Computed values

Compound & Case & Method & Wiberg bond order of the Mo–O bond to the ligand & Mo–oxo bond order (Wiberg) & Wiberg bond index for Mo–O(aqua) \\
\hline
aqueous [MoO2(H3SiO4)2(H2O)2] & distorted octahedral, singlet, ligand bound by 2 O, protonated at O ×6; ligand, in any protonation state: silicate & ωB97M-V/SMD//B3LYP-D4 with no outer waters & 0.66 & 1.75 & 0.18 \\